At the r²SCAN+rVV10 level, Cs6InSb3 [P2_1/m] (temperature: 300) shows a largest principal value of the r2SCAN BTE lattice thermal conductivity tensor at room temperature of 0.35 W/m·K, an isotope-pure κph at room temperature, averaged over directions (BTE, r2SCAN) of 0.31 W/m·K, a four-phonon contribution to the total scattering rate of heat-carrying phonons at room temperature (BTE, r2SCAN) of 15.0 %, a r2SCAN BTE mean free path Λ50 at 50% thermal conductivity accumulation at room temperature of 9.5 nm, an a-axis lattice thermal conductivity at room temperature (r2SCAN, phonon BTE) of 0.30 W/m·K and a BTE-calculated b-direction phonon thermal conductivity κph at room temperature in r2SCAN of 0.35 W/m·K. At the HSE level, Bi8Zr3Ti5O28 [P1] shows a theoretical E_gap of 4.01 eV. According to r²SCAN, YReC2 [P6_3/mmc] has a heat of formation of -0.19 eV/atom. According to rev-vdW-DF2, Tl2SrTe2 [P4/nmm] has a ρ_calc of 7.08 g/cm3 and a decomposition energy (negative if stable) of 63 meV atom⁻¹.